DFT results

At the r²SCAN level, a Sn atom occupying a Sb lattice site (Sn_Sb) in CrSbSe3 (Pnma) (substituted fraction x = 1/8) shows a substitutional energy of 0.05 eV.
According to HSE12s, the (001) surface of Ag2K2GeS4 (Fddd) (film 10.4 angstroms in thickness) has an ionization energy of 5.65 eV.
According to HSE06, S substituting for Se (site 1 of 2) in Cd3ZnSe2Te2 (R3m) (1 in 8) has a calculated largest gap near EF of 1.068 eV and a calculated occupied-unoccupied gap of 1.068 eV.
According to rev-vdW-DF2, a Mo atom occupying a vanadium lattice site (Mo_V) (8-fold site) in W4V5 (I4/mmm) (substituted fraction x = 1/15) has a mean density of states in a window of roughly ±0.4 eV centred on EF of 0.980 states/eV per atom.
At the r2SCAN+D3(BJ)-ATM level, BaSrCa2Cu2N2 (Amm2) shows a volume per atom of 22.1 Å³/atom.
At the r²SCAN level, a Ge atom occupying a C lattice site (Ge_C) (site 2 of 2) in Al3Ti2Hf4C3 (C2/c) (substituted fraction x = 1/6) shows a mean density of states in a window of roughly ±0.4 eV centred on EF of 0.395 states/eV per atom.
At the HISS level, the (100) surface of FeLaSi3 (I4mm) (film 8.3 angstroms in thickness) shows a calculated energy band gap of 0.00 eV.
At the r2SCAN+D3(BJ) level, a Cl atom occupying a S lattice site (Cl_S) in AcCsS2 (R-3m) (substituted fraction x = 1/14) shows a calculated largest gap near EF of 3.017 eV and a calculated occupied-unoccupied gap of 0.000 eV.
According to LDA, K3MoO3F3 (R3) has a calculated largest gap near EF of 4.075 eV and a calculated occupied-unoccupied gap of 4.075 eV.
According to WC, a neutral vacant Cl site (Va_Cl) in RhNiKCl6 (P312) (simulation box of 27 atoms) has a calculated largest gap near EF of 0.378 eV and a calculated occupied-unoccupied gap of 0.378 eV.
At the r²SCAN level, the (100) surface of NaNpCO5 (Pmn21) (4.9 Å film) shows an ionization energy of 4.28 eV.
At the PBEsol level, a Pb atom occupying an Al lattice site (Pb_Al) in Al2Ru (Fddd) (substituted fraction x = 1/32) shows a substitutional energy of 3.24 eV.
According to MS-B86bl, a neutral vacant O site (Va_O) (4-fold site) in Al3PO7 (R3m) (33-atom supercell, referenced to the pure elements) has a defect formation enthalpy ΔHf of 5.08 eV.
According to r²SCAN, the (10-11) surface of Y3Pd3Ag2 (P63/mcm) (6.6 Å film) has a mean density of states in a window of roughly ±0.2 eV centred on EF of 0.569 states/eV per atom.
According to PET-OMAD-S (machine-learned potential), Mo3W2V3 (Immm) (remark: without LO-TO splitting) has a highest optical phonon frequency at Γ of 292 1/cm.
According to LDA, the (110) surface of InHf2B2 (Cmmm) (film 12.1 angstroms in thickness) (remark: doubtful: it includes the strain energy of another functional's geometry) has a specific surface energy of 2.62 J m-2.